DFT results

Calculations on Y₄HfNi₅ (P4/mmm) with GGA-PBEsol yield a V/N of 17.9 Å³/atom.

With DFT-LDA, we obtain for Pb₃Cd₂S₅ (I4/mmm) a V/N of 22.6 Å³/atom.

Calculations on Cu₃Ag₃In₂ (R-3m) with r²SCAN yield a V/N of 16.2 Å³/atom.

Calculations on Cd₄HgSe₅ (I4/mmm) with PET-OMat-S (machine-learned potential) yield a V/N of 23.9 Å³/atom.